r²SCAN predicts that an O atom (bonded to 1 In, 1 Ga and 2 Zn; 3.50 Å from the defect) at an O vacancy holding one H (charge -1; as H on metal; the missing O was bonded to 1 Ga and 3 Zn; nearest metals Ga at 1.6 Å, Zn at 1.6 Å, Ga at 2.0 Å, Ga at 3.2 Å and Ga at 3.3 Å) in amorphous phase of In-Ga-Zn-O with 1:3:2 cation stoichiometry (remark: not checked against measurements; a learned potential made the glass; it may ionize in a larger cell; metals trap two of the electrons, and in HSE06 such forms are almost never as stable as charge +1; without the cell's charged background, about 0.2 eV higher per unit of positive charge; with the core hole its sign may differ) has an initial-state O 1s binding-energy shift (relative to its element's mean in the defect-free film) of -0.19 eV and an initial-state O 1s binding-energy shift (relative to the same atom without the defect) of -0.11 eV.
r²SCAN gives an O atom (bonded to 1 In and 3 Zn; 3.16 Å from the defect) at interstitial H (charge -1; as a hydroxyl; nearest metals In at 2.5 Å, Zn at 2.7 Å, In at 2.7 Å, In at 2.8 Å and In at 3.1 Å) in amorphous phase of In-Ga-Zn-O with 3:1:1 cation stoichiometry (remark: not checked against measurements; a learned potential made the glass; it may ionize in a larger cell; metals trap two of the electrons, and in HSE06 such forms are almost never as stable as charge +1; includes a lasting rearrangement of the glass; without the cell's charged background, about 0.2 eV higher per unit of positive charge; with the core hole its sign may differ) an initial-state O 1s binding-energy shift (relative to its element's mean in the defect-free film) of -0.35 eV and an initial-state O 1s binding-energy shift (relative to the same atom without the defect) of -0.30 eV.
r²SCAN gives an O atom (bonded to 2 Ga and 2 Zn; 3.97 Å from the defect) at interstitial H (charge +1; as a hydroxyl; nearest metals Ga at 2.4 Å, In at 2.4 Å, Zn at 2.5 Å, Ga at 2.6 Å and Ga at 2.9 Å) in amorphous phase of In-Ga-Zn-O with 2:3:1 cation stoichiometry (remark: not checked against measurements; a learned potential made the glass; without the cell's charged background, about 0.2 eV higher per unit of positive charge; with the core hole its sign may differ) an initial-state O 1s binding-energy shift (relative to its element's mean in the defect-free film) of 0.75 eV and an initial-state O 1s binding-energy shift (relative to the same atom without the defect) of 0.03 eV.
r²SCAN predicts that an O atom (bonded to 2 Ga and 1 Zn; 2.81 Å from the defect) at an O vacancy holding two H (charge 0; as two H on metals; the missing O was bonded to 4 Zn; nearest metals Zn at 1.7 Å, Zn at 1.8 Å, Zn at 2.8 Å, Zn at 2.9 Å and Zn at 3.7 Å) in amorphous Ga-Zn oxide (Ga:Zn = 1:5) (remark: not checked against measurements; a learned potential made the glass; with the core hole its sign may differ) has an initial-state O 1s binding-energy shift (relative to its element's mean in the defect-free film) of 0.12 eV and an initial-state O 1s binding-energy shift (relative to the same atom without the defect) of -0.09 eV.
r²SCAN predicts that an O atom (bonded to 2 Ga and 1 Zn; to 3 Ga and 1 Zn without the defect; 3.09 Å from the defect) at an O vacancy holding two H (charge +2; as one H on metal and a hydroxyl; the missing O was bonded to 2 In and 1 Ga; nearest metals Ga at 1.9 Å, In at 2.0 Å, In at 2.3 Å, Ga at 3.3 Å and Zn at 3.6 Å) in amorphous InGaZnO4 quenched at 3 K/ps (remark: not checked against measurements; a learned potential made the glass; without the cell's charged background, about 0.2 eV higher per unit of positive charge; with the core hole its sign may differ) has an initial-state O 1s binding-energy shift (relative to its element's mean in the defect-free film) of 0.49 eV and an initial-state O 1s binding-energy shift (relative to the same atom without the defect) of -0.07 eV.
r²SCAN predicts that an O atom (neighbours Ga at 1.96 Å (which has 4 O), Zn at 2.01 Å (4 O), Zn at 2.09 Å (4 O), In at 2.14 Å (5 O)) in amorphous phase of In-Ga-Zn-O with 2:2:1 cation stoichiometry (defect-free, melt-quenched sample 5) (remark: not checked against measurements; a learned potential made the glass) has an initial-state O 1s binding-energy shift (relative to its element's mean in the defect-free film) of 0.83 eV.
r²SCAN predicts that an O atom (bonded to 2 In and 2 Zn; 3.41 Å from the defect) at an O vacancy (charge +2; the missing O was bonded to 4 In; nearest metals In at 2.2 Å, In at 2.5 Å, In at 2.6 Å, In at 2.6 Å and Zn at 2.9 Å) in a-In-Zn-O (cation ratio In:Zn = 1:3) (remark: not checked against measurements; a learned potential made the glass; without the cell's charged background, about 0.2 eV higher per unit of positive charge; with the core hole its sign may differ) has an initial-state O 1s binding-energy shift (relative to its element's mean in the defect-free film) of 0.76 eV and an initial-state O 1s binding-energy shift (relative to the same atom without the defect) of 0.27 eV.
r²SCAN predicts that an O atom (bonded to 1 Ga and 2 Zn; to 1 In, 1 Ga and 2 Zn without the defect; 2.91 Å from the defect) at interstitial H (charge -1; as H on metal; nearest metals Zn at 1.6 Å, Zn at 1.6 Å, In at 2.7 Å, Zn at 3.1 Å and Zn at 3.2 Å) in amorphous In-Ga-Zn oxide (In:Ga:Zn = 1:3:6) (remark: not checked against measurements; a learned potential made the glass; usually not the lowest form at this charge; includes a lasting rearrangement of the glass; without the cell's charged background, about 0.2 eV higher per unit of positive charge; with the core hole its sign may differ) has an initial-state O 1s binding-energy shift (relative to its element's mean in the defect-free film) of -0.57 eV and an initial-state O 1s binding-energy shift (relative to the same atom without the defect) of -0.55 eV.
r²SCAN predicts that an O atom (bonded to 1 Ga and 3 Zn; 2.82 Å from the defect) at interstitial H (charge -1; as H on metal; nearest metals Ga at 1.7 Å, Ga at 1.7 Å, Ga at 2.8 Å, Ga at 3.1 Å and Zn at 3.3 Å) in amorphous phase of In-Ga-Zn-O with 2:1:1 cation stoichiometry (remark: not checked against measurements; a learned potential made the glass; usually not the lowest form at this charge; without the cell's charged background, about 0.2 eV higher per unit of positive charge; with the core hole its sign may differ) has an initial-state O 1s binding-energy shift (relative to its element's mean in the defect-free film) of 0.07 eV and an initial-state O 1s binding-energy shift (relative to the same atom without the defect) of -0.01 eV.
r²SCAN gives an O atom (bonded to 3 In; 3.09 Å from the defect) at interstitial H (charge -1; as H on metal; nearest metals Zn at 1.6 Å, In at 1.9 Å, In at 2.4 Å, In at 3.1 Å and In at 3.2 Å) in amorphous In-Ga-Zn oxide (In:Ga:Zn = 4:2:3) (remark: not checked against measurements; a learned potential made the glass; usually not the lowest form at this charge; includes a lasting rearrangement of the glass; without the cell's charged background, about 0.2 eV higher per unit of positive charge; with the core hole its sign may differ) an initial-state O 1s binding-energy shift (relative to its element's mean in the defect-free film) of -0.48 eV and an initial-state O 1s binding-energy shift (relative to the same atom without the defect) of -0.03 eV.
r²SCAN gives an O atom (bonded to 2 In and 2 Zn; 3.29 Å from the defect) at an O vacancy (charge +2; the missing O was bonded to 3 In and 1 Ga; nearest metals In at 2.3 Å, In at 2.3 Å, Ga at 2.5 Å, In at 2.6 Å and In at 3.4 Å) in amorphous phase of In-Ga-Zn-O with 5:1:3 cation stoichiometry (remark: not checked against measurements; a learned potential made the glass; without the cell's charged background, about 0.2 eV higher per unit of positive charge; with the core hole its sign may differ) an initial-state O 1s binding-energy shift (relative to its element's mean in the defect-free film) of -0.03 eV and an initial-state O 1s binding-energy shift (relative to the same atom without the defect) of 0.16 eV.
r²SCAN gives an O atom (bonded to 1 In and 2 Ga; 2.89 Å from the defect) at an O vacancy (charge 0; the missing O was bonded to 1 In, 1 Ga and 2 Zn; nearest metals Ga at 1.7 Å, Zn at 1.8 Å, Zn at 1.9 Å, In at 2.6 Å and Ga at 3.3 Å) in amorphous phase of In-Ga-Zn-O with 3:1:2 cation stoichiometry (remark: not checked against measurements; a learned potential made the glass; with the core hole its sign may differ) an initial-state O 1s binding-energy shift (relative to its element's mean in the defect-free film) of 0.25 eV and an initial-state O 1s binding-energy shift (relative to the same atom without the defect) of -0.02 eV.
r²SCAN predicts that an O atom (bonded to 4 In; 2.58 Å from the defect) at an O vacancy (charge +2; the missing O was bonded to 2 In and 1 Ga; nearest metals Ga at 2.0 Å, In at 2.0 Å, In at 2.9 Å, In at 3.4 Å and Ga at 3.5 Å) in amorphous phase of In-Ga-Zn-O with 1:2:1 cation stoichiometry (remark: not checked against measurements; a learned potential made the glass; includes a lasting rearrangement of the glass; without the cell's charged background, about 0.2 eV higher per unit of positive charge; with the core hole its sign may differ) has an initial-state O 1s binding-energy shift (relative to its element's mean in the defect-free film) of 0.34 eV and an initial-state O 1s binding-energy shift (relative to the same atom without the defect) of 0.44 eV.
r²SCAN gives an O atom (bonded to 3 Ga; 2.52 Å from the defect) at interstitial H (charge +1; as a hydroxyl; nearest metals Ga at 2.2 Å, Ga at 2.3 Å, Ga at 2.6 Å, Ga at 2.8 Å and Ga at 3.4 Å) in a-Ga-Zn-O (cation ratio Ga:Zn = 2:1) (remark: not checked against measurements; a learned potential made the glass; without the cell's charged background, about 0.2 eV higher per unit of positive charge; with the core hole its sign may differ) an initial-state O 1s binding-energy shift (relative to its element's mean in the defect-free film) of -0.11 eV and an initial-state O 1s binding-energy shift (relative to the same atom without the defect) of -0.19 eV.
r²SCAN gives an O atom (bonded to 2 In and 1 Ga; 3.30 Å from the defect) at an O vacancy (charge 0; the missing O was bonded to 1 In and 2 Ga; nearest metals Ga at 1.6 Å, In at 2.2 Å, Ga at 3.1 Å, Ga at 3.7 Å and In at 3.8 Å) in a-In-Ga-O (cation ratio In:Ga = 1:1) (remark: not checked against measurements; a learned potential made the glass; with the core hole its sign may differ) an initial-state O 1s binding-energy shift (relative to its element's mean in the defect-free film) of -0.46 eV and an initial-state O 1s binding-energy shift (relative to the same atom without the defect) of -0.26 eV.
r²SCAN gives an O atom (neighbours Ga at 1.86 Å (which has 4 O), Ga at 1.88 Å (4 O), Zn at 2.11 Å (4 O); 2.46 Å from the defect) at interstitial H (charge -1; as H on metal; nearest metals Zn at 1.6 Å, Zn at 1.8 Å, Ga at 2.8 Å, Ga at 2.9 Å and Ga at 3.1 Å) in a-Ga-Zn-O (cation ratio Ga:Zn = 1:2) (remark: not checked against measurements; a learned potential made the glass; usually not the lowest form at this charge; without the cell's charged background, about 0.2 eV higher per unit of positive charge; with the core hole its sign may differ) an initial-state O 1s binding-energy shift (relative to its element's mean in the defect-free film) of -0.18 eV and an initial-state O 1s binding-energy shift (relative to the same atom without the defect) of -0.57 eV.
r²SCAN gives an O atom (bonded to 2 In and 1 Ga; 2.60 Å from the defect) at interstitial H (charge -1; as a hydroxyl; nearest metals In at 2.6 Å, In at 2.6 Å, In at 2.6 Å, In at 2.8 Å and In at 3.1 Å) in a-In-Ga-O (cation ratio In:Ga = 3:1) (remark: not checked against measurements; a learned potential made the glass; it may ionize in a larger cell; metals trap two of the electrons, and in HSE06 such forms are almost never as stable as charge +1; includes a lasting rearrangement of the glass; without the cell's charged background, about 0.2 eV higher per unit of positive charge; with the core hole its sign may differ) an initial-state O 1s binding-energy shift (relative to its element's mean in the defect-free film) of -0.39 eV and an initial-state O 1s binding-energy shift (relative to the same atom without the defect) of -0.22 eV.
r²SCAN gives interstitial H (charge -1) in amorphous phase of In-Ga-Zn-O with 3:2:1 cation stoichiometry (remark: not checked against measurements; a learned potential made the glass; without the cell's charged background, about 0.2 eV higher per unit of positive charge; with the core hole its sign may differ; some sites aren't minima in HSE06; some sites include a lasting rearrangement of the glass; most sites probably have a lower form) an initial-state O 1s binding-energy shift (averaged over the O within 4 Å of the defect, relative to the same atoms without it, mean over 7 sites) of -0.10 eV, an initial-state O 1s binding-energy shift (averaged over the O within 4 Å of the defect, relative to the same atoms without it, lowest of 7 sites) of -0.20 eV and an initial-state O 1s binding-energy shift (averaged over the O within 4 Å of the defect, relative to the same atoms without it, highest of 7 sites) of 0.00 eV.
r²SCAN predicts that an O atom (bonded to 1 In, 1 Ga and 2 Zn; 3.58 Å from the defect) at an O vacancy (charge 0; the missing O was bonded to 3 In and 1 Zn; nearest metals In at 1.9 Å, In at 2.0 Å, In at 2.4 Å, Zn at 2.7 Å and Ga at 3.6 Å) in amorphous In-Ga-Zn oxide (In:Ga:Zn = 4:1:1) (remark: not checked against measurements; a learned potential made the glass; it may ionize in a larger cell; with the core hole its sign may differ) has an initial-state O 1s binding-energy shift (relative to its element's mean in the defect-free film) of -0.03 eV and an initial-state O 1s binding-energy shift (relative to the same atom without the defect) of 0.02 eV.
r²SCAN gives an O atom (bonded to 3 Ga; 2.60 Å from the defect) at an O vacancy holding one H (charge +1; as H on metal; the missing O was bonded to 3 Ga; nearest metals Ga at 1.7 Å, Ga at 2.0 Å, Ga at 2.0 Å, Ga at 2.9 Å and Ga at 3.1 Å) in amorphous Ga2O3 (remark: not checked against measurements; a learned potential made the glass; without the cell's charged background, about 0.2 eV higher per unit of positive charge; with the core hole its sign may differ) an initial-state O 1s binding-energy shift (relative to its element's mean in the defect-free film) of 0.52 eV and an initial-state O 1s binding-energy shift (relative to the same atom without the defect) of 0.47 eV.
r²SCAN gives an O atom (bonded to 2 In and 2 Zn; 3.19 Å from the defect) at an O vacancy holding one H (charge -1; as H on metal; the missing O was bonded to 2 In and 2 Zn; nearest metals In at 1.7 Å, Zn at 1.9 Å, Zn at 2.0 Å, Zn at 2.6 Å and Zn at 3.3 Å) in amorphous In-Ga-Zn oxide (In:Ga:Zn = 1:1:2) (remark: not checked against measurements; a learned potential made the glass; it may ionize in a larger cell; metals trap two of the electrons, and in HSE06 such forms are almost never as stable as charge +1; includes a lasting rearrangement of the glass; without the cell's charged background, about 0.2 eV higher per unit of positive charge; with the core hole its sign may differ) an initial-state O 1s binding-energy shift (relative to its element's mean in the defect-free film) of -0.15 eV and an initial-state O 1s binding-energy shift (relative to the same atom without the defect) of -0.22 eV.
r²SCAN predicts that an O atom (bonded to 2 In and 1 Zn; to 2 In and 2 Zn without the defect; 3.66 Å from the defect) at interstitial H (charge +1; as a hydroxyl; nearest metals In at 2.5 Å, Zn at 2.7 Å, In at 2.8 Å, Ga at 2.9 Å and In at 3.1 Å) in amorphous phase of In-Ga-Zn-O with 2:1:2 cation stoichiometry (remark: not checked against measurements; a learned potential made the glass; without the cell's charged background, about 0.2 eV higher per unit of positive charge; with the core hole its sign may differ) has an initial-state O 1s binding-energy shift (relative to its element's mean in the defect-free film) of -0.17 eV and an initial-state O 1s binding-energy shift (relative to the same atom without the defect) of 0.18 eV.
r²SCAN gives an O atom (bonded to 3 In; 2.82 Å from the defect) at interstitial H (charge -1; as H on metal; nearest metals In at 1.8 Å, In at 2.0 Å, In at 3.1 Å, In at 3.4 Å and In at 3.4 Å) in amorphous In2O3 (remark: not checked against measurements; a learned potential made the glass; usually not the lowest form at this charge; includes a lasting rearrangement of the glass; without the cell's charged background, about 0.2 eV higher per unit of positive charge; with the core hole its sign may differ) an initial-state O 1s binding-energy shift (relative to its element's mean in the defect-free film) of -0.27 eV and an initial-state O 1s binding-energy shift (relative to the same atom without the defect) of -0.01 eV.
r²SCAN gives an O atom (bonded to 3 In and 1 Ga; to 2 In, 1 Ga and 1 Zn without the defect; 3.10 Å from the defect) at an O vacancy holding one H (charge -1; as H on metal; the missing O was bonded to 1 In and 3 Zn; nearest metals Ga at 1.5 Å, In at 1.8 Å, Zn at 2.5 Å, Zn at 2.6 Å and Zn at 3.3 Å) in amorphous In-Ga-Zn oxide (In:Ga:Zn = 1:1:4) (remark: not checked against measurements; a learned potential made the glass; metals trap two of the electrons, and in HSE06 such forms are almost never as stable as charge +1; without the cell's charged background, about 0.2 eV higher per unit of positive charge; with the core hole its sign may differ) an initial-state O 1s binding-energy shift (relative to its element's mean in the defect-free film) of -0.27 eV and an initial-state O 1s binding-energy shift (relative to the same atom without the defect) of -0.49 eV.
r²SCAN gives an O atom (bonded to 3 In and 1 Zn; 2.77 Å from the defect) at interstitial H (charge -1; as a hydroxyl; nearest metals Zn at 2.3 Å, Zn at 2.5 Å, In at 2.7 Å, In at 2.9 Å and In at 2.9 Å) in a-In-Zn-O (cation ratio In:Zn = 2:1) (remark: not checked against measurements; a learned potential made the glass; it may ionize in a larger cell; metals trap two of the electrons, and in HSE06 such forms are almost never as stable as charge +1; includes a lasting rearrangement of the glass; without the cell's charged background, about 0.2 eV higher per unit of positive charge; with the core hole its sign may differ) an initial-state O 1s binding-energy shift (relative to its element's mean in the defect-free film) of 0.08 eV and an initial-state O 1s binding-energy shift (relative to the same atom without the defect) of 0.30 eV.
r²SCAN predicts that an O atom (bonded to 3 In and 1 Zn; 2.84 Å from the defect) at interstitial H (charge -1; as a hydroxyl; nearest metals In at 2.6 Å, Ga at 2.7 Å, In at 2.7 Å, In at 3.1 Å and Zn at 3.2 Å) in amorphous phase of In-Ga-Zn-O with 10:1:1 cation stoichiometry (remark: not checked against measurements; a learned potential made the glass; metals trap two of the electrons, and in HSE06 such forms are almost never as stable as charge +1; includes a lasting rearrangement of the glass; without the cell's charged background, about 0.2 eV higher per unit of positive charge; with the core hole its sign may differ) has an initial-state O 1s binding-energy shift (relative to its element's mean in the defect-free film) of 0.29 eV and an initial-state O 1s binding-energy shift (relative to the same atom without the defect) of 0.01 eV.
r²SCAN predicts that an O atom (bonded to 3 Ga; 3.98 Å from the defect) at interstitial H (charge +1; as a hydroxyl; nearest metals Ga at 2.3 Å, Ga at 2.4 Å, Zn at 2.4 Å, Ga at 2.7 Å and Ga at 2.8 Å) in a-Ga-Zn-O (cation ratio Ga:Zn = 5:1) (remark: not checked against measurements; a learned potential made the glass; without the cell's charged background, about 0.2 eV higher per unit of positive charge; with the core hole its sign may differ) has an initial-state O 1s binding-energy shift (relative to its element's mean in the defect-free film) of 0.09 eV and an initial-state O 1s binding-energy shift (relative to the same atom without the defect) of -0.18 eV.
r²SCAN gives an O atom (bonded to 1 In and 2 Ga; 2.66 Å from the defect) at interstitial H (charge -1; as H on metal; nearest metals Ga at 1.6 Å, Ga at 1.7 Å, Ga at 2.9 Å, Ga at 3.1 Å and Ga at 3.2 Å) in amorphous phase of In-Ga-Zn-O with 1:4:1 cation stoichiometry (remark: not checked against measurements; a learned potential made the glass; usually not the lowest form at this charge; without the cell's charged background, about 0.2 eV higher per unit of positive charge; with the core hole its sign may differ) an initial-state O 1s binding-energy shift (relative to its element's mean in the defect-free film) of 0.53 eV and an initial-state O 1s binding-energy shift (relative to the same atom without the defect) of -0.02 eV.